Calculations on CdTe (F-43m) with I on 6.25% of the Te sites (9.0×10²⁰ cm⁻³) (periodic array of neutral dopants, at the undoped r2SCAN+rVV10 lattice, no spin-orbit coupling) with TASK on r2SCAN geometries (remark: not checked against measurements) yield a number of conduction electrons per impurity atom of 1.
With DD-RSH-CAM, we obtain for interstitial Ti in MgAl2O4 spinel (space group Fd-3m) (remark: a lower state may be missing; this method missed its lab check on levels) an emission linewidth at room temperature for hole capture by the +2 charge state of 0.88 eV.